Calculated properties

formula	space group	system	theory	remark	result
gas-phase protolysis NbCp(CO)4 + CH3OH → Nb(CH3O)(CO)4 + CpH	-	-	ωB97M-V//ωB97X-D3(BJ)	this method missed its lab check on transition metals' reaction enthalpies	ΔrH(298 K) 137.3 kJ/mol; free enthalpy of reaction ΔrG at 100 °C and 1 bar 132.1 kJ/mol; free enthalpy of reaction ΔrG at 200 °C and 1 bar 130.9 kJ/mol; free enthalpy of reaction ΔrG at 300 °C and 1 bar 129.8 kJ/mol; free enthalpy of reaction ΔrG at 400 °C and 1 bar 128.7 kJ/mol
Rh	Fm-3m	isolated 3.08 nm thick (111) slab, 14 atomic layers thick, top surface covered by an ordered oxygen overlayer at 8 atoms nm⁻², T = 300 K, current ∥ [10-1], from atomic-sphere projections	DFT-r2SCAN	-	layer-resolved ballistic conductance fraction (layer 12 from the top) 6.5 %; layer-resolved ballistic conductance fraction (layer 13 from the top) 7.8 %; layer-resolved ballistic conductance fraction (layer 14 from the top) 8.6 %
amino-functionalized (001) facet of monoclinic-phase HfO2, carrying 3.8 NH2 bridges and 3.8 OH bridges per nm²	-	Cl atom (bonded to Hf; one of 2 alike) of intact adsorbed HfCl4, surface concentration Γ = 0.95 nm⁻²	r2SCAN ΔSCF on r2SCAN+rVV10 geometries	not checked against measurements; the surface is metastable, as it has a lower form	Cl 2p3/2 binding energy shift relative to Cl bonded to Hf in gas-phase HfCl4 -2.99 eV; Cl 2p3/2 CLS in the initial-state approximation, relative to Cl bonded to Hf in isolated HfCl4 molecules -1.94 eV; screening contribution to the Cl 2p3/2 binding energy shift with respect to Cl bound to Hf in gaseous HfCl4 -1.05 eV
HfSiO4	I41/amd	Ni on Hf's site, charge -2, spin 1, about C2v symmetry, nucleus: Ni with 6 O at 2.07 to 2.20 Å, part of the defect and with the most spin	PBEsol on HSE06 geometries	transition-metal guests' couplings missed their lab check; much of the isotropic part may be the PAW potential's error; the orbital term is left out, and may be large	⁶¹Ni isotropic hyperfine coupling constant a_iso 57.0 MHz
4H-SiC	P6_3mc	vanadium substituting for Si next to F substituting for C, 4H polytype, charge +2, spin 1, on the hexagonal site of C and the quasi-cubic site of Si, about C1 symmetry, nucleus: V with 3 C at 1.99 to 2.03 Å and 1 F at 2.06 Å, part of the defect and with the most spin	PBEsol on HSE06 geometries	transition-metal guests' couplings missed their lab check; the orbital term is left out, and may be large	isotropic part of the ⁵¹V A tensor -69.3 MHz; vanadium-51 axial hyperfine parameter b (with A∥ = a + 2b) 13.5 MHz
NH2- and NH-terminated a-Si3N4 (rearranged structure)	-	one impact of a neutral 25 eV He atom, incidence along the surface normal, impact parameter 1.12 Å with respect to N at 4.2 Å depth and 0.41 Å with respect to Si at 5.2 Å depth, surface temperature 0 K, depth counted downward from the top host atom	r2SCAN molecular dynamics	the pseudopotentials make the closest collision's repulsion too low; one trajectory, not a mean; a learned potential made the glass	kinetic energy of the substrate at t = 0.4 fs 0.00 eV; kinetic energy of the substrate at t = 2.2 fs 0.00 eV; kinetic energy of the substrate at t = 4.1 fs 0.00 eV; kinetic energy of the substrate at t = 6 fs 0.00 eV; kinetic energy of the substrate at t = 7.9 fs 0.00 eV; kinetic energy of the substrate at t = 9.8 fs 0.00 eV
the aqueous cleavage of the Si-Si bond of SiF3-SiH2BH3⁻ (a cluster model of boron-doped silicon) by F⁻	-	3 further explicit waters, etchant at 1 mol/L, associative path	LC-ωPBE-D3(BJ)/SMD//B3LYP-D4	this method missed its lab check; no saddle was found, so a constrained structure stands in for it; in ωB97M-V/SMD it lies below a neighboring minimum, so is no barrier from that side; continuum solvation is poor at so high a charge	first transition-state free energy referenced to the reactants at infinite separation (silicon–fluorine bond formation, 25 °C) 42.3 kJ/mol
wurtzite AlN	P63mc	Ir on Al's site, net spin 3 μB at charge -1 and 2 μB at charge -2	HISS	the carrier changes its orbital on the way; such barriers missed their lab check, and real ones can be far lower	electron capture barrier from Marcus theory (initial charge state -1) 0.13 eV